Cl on S's site beside a vacancy of S in the same plane in free-standing monolayer 2H-MoS2 | r²SCAN+rVV10 (remark: a lower bound, as the guest's own compounds aren't counted; not checked against measurements) | formation energy when neutral (Mo-rich, with Cl from Cl2 gas) 0.64 eV | formation energy when neutral (S-rich, with Cl from Cl2 gas) 3.42 eV
Cl_Se substitution with a neighbouring V_Se on the far side of free-standing 1L 2H-WSe2 | HSE06 (remark: a lower bound, as the guest's own compounds aren't counted; not checked against measurements) | formation energy when neutral (W-rich, with Cl from Cl2 gas) 1.71 eV | formation energy when neutral (Se-rich, with Cl from Cl2 gas) 3.66 eV
C_S in free-standing monolayer 2H-WS2 under 4% biaxial tensile strain | r²SCAN+rVV10 (remark: a lower bound, as the guest's own compounds aren't counted; not checked against measurements) | formation energy when neutral (W-rich, with C from graphite) 2.58 eV | formation energy when neutral (S-rich, with C from graphite) 3.77 eV
vacancy of Se beside a vacancy of Se across the layer in free-standing monolayer 2H-MoSe2 | r²SCAN+rVV10 (remark: not checked against measurements) | formation energy when neutral (from solid Se) 5.35 eV | formation energy when neutral (Mo-rich) 3.31 eV | formation energy when neutral (Se-rich) 5.35 eV
Sn_Se defect in a free-standing InSe monolayer | r²SCAN+rVV10 (remark: a lower bound, as the guest's own compounds aren't counted; not checked against measurements) | formation energy when neutral (In-rich, with Sn from α-Sn) 1.67 eV | formation energy when neutral (Se-rich, with Sn from α-Sn) 2.87 eV
Hf substituting for Te in free-standing monolayer 2H-MoTe2 | r²SCAN+rVV10 (remark: not checked against measurements) | formation energy when neutral (from hcp Hf and solid Te) 2.13 eV